Computed values

Within harmonic transition-state theory on r2SCAN+rVV10//rev-vdW-DF2, MoO$_{2}$Br$_{2}$* → MoOBr$_{2}$* + O* on Mo(321) precovered with 5.4 Si/nm² (slab area 1.11 × 10⁻¹⁴ cm² per cell) (remark: the same calculation in rev-vdW-DF2 missed its lab check on clean surfaces' barriers; may be too fast, as any rise to the separated fragments isn't counted) is found to have a log10 γ at 300 °C, γ = reaction probability per gas-surface collision of 0.0.

the transfer of one hydrogen atom from CH$_{3}$OH* to the surface, leaving CH$_{2}$OH*, on Ru(10-15) initially covered with 1.8 Cp rings/nm² (slab area 1.69 × 10⁻¹⁴ cm² per cell) was studied in harmonic transition-state theory on r2SCAN+rVV10//rev-vdW-DF2 (remark: the same calculation in rev-vdW-DF2 missed its lab check on clean surfaces' barriers; the barrier may be too high, as the path starts above the reactants' lowest state; any barrier to entering the layer is left out), where its common logarithm of the reaction probability per surface collision from the gas phase at 300 °C, layer blocking not included equals -0.7.

the reaction AlH3(N(CH3)3)* → AlH2(N(CH3)3)* + H* on Ir(111) precovered with 3.1 acac per nm² (1.61 nm² cell, acac: acetylacetonate) was studied in harmonic transition-state theory on rev-vdW-DF2 (remark: this method missed its lab check on clean surfaces' barriers; the layer has a lower arrangement that the search missed; the layer rearranges into a higher form than its reference, and a lower one may exist; the search may have missed a lower arrangement of the layer; any barrier to entering the layer is left out; may be too fast, as any rise to the separated fragments isn't counted), where its common logarithm of the reaction probability per surface collision from the gas phase at 300 °C, layer blocking not included equals 0.0.

N$_2$H$_4$* decomposition to 2 NH$_2$* on the (111) surface of rhodium already carrying 1.3 cyclopentadienyl (Cp) groups per square nanometer (1.57 nm² cell) was studied in harmonic transition-state theory on optB88-vdW//rev-vdW-DF2 (remark: the same calculation in rev-vdW-DF2 missed its lab check on clean surfaces' barriers; any barrier to entering the layer is left out), where its common logarithm of the reaction probability per surface collision from the gas phase at 300 °C, layer blocking not included equals 0.0.